Calculations on CdZnO₂ (R3m, no. 160) with PET-OMAD-S (machine-learned potential) yield a relative energy taking the Cm atomic ordering with 61% unlike-species pairs as zero of 26.73 meV/atom.